tetragonal Pb4HgSe5 [I4/mmm] was studied in r²SCAN, where its density equals 8.281 g/cm³, its mean distance to the nearest neighbour equals 2.906 Å, its lattice constant a equals 4.347 Å, its lattice constant c equals 30.22 Å and its mean distance from the Se site to its 6 nearest neighbours equals 3.057 Å.

orthorhombic PbCdTe2 [Amm2] was studied in SCAN, where its density of states within about 0.2 eV of the Fermi level equals 0.148 states/eV per atom.

Within HSE, rhombohedral Na4CuI5 [R-3m] is found to have a formation energy of -1.19 eV/atom.

Within LDA, hexagonal CaYSe2 [P63/mmc] (remark: doubtful: it includes the strain energy of another functional's geometry) is found to have a formation energy of -1.95 eV/atom.

Cu2ZnGeS3Te [P1] (at 2 GPa) was studied in r²SCAN, where its calculated smallest direct gap equals 0.305 eV.

Within r²SCAN, tetragonal Mo2RhNi [P4/mmm] is found to have an elastic Debye temperature of 481.9 K.

Within GGA-PBEsol, La2NiGa10 [I4/mmm] is found to have a volume of 18.5 Å³/atom.

Within HSE06+D3(BJ), orthorhombic V2TiReS8 [Pmm2] (ordered, space group Pmm2, 0% unlike pairs) is found to have a net magnetic moment of 0.17 μB/atom.

Within mTASK, monoclinic NaLa2TaO6 [P21/c] is found to have a calculated band gap of 5.42 eV.

Within r²SCAN, monoclinic TiMnO4 [P21/c] (biaxially strained by -2% in the (001) plane) is found to have a hole mass (harmonic mean over directions) of 1.845 m_e, a largest spin moment on one atom of 2.728 μB, an energy relative to the unstrained cell of 11.45 meV/atom and a mean in-plane stress, positive in tension of -9.169 GPa.

Within TASK, HP1-silicon disulfide [P21/c] (+2.4% [010]/[100] shear strain) is found to have a hole mass (harmonic mean over directions) of 1.942 m_e.

Within HSE, orthorhombic Sr2PdPtAu2Al4 [Amm2] is found to have a formation energy of -0.80 eV/atom.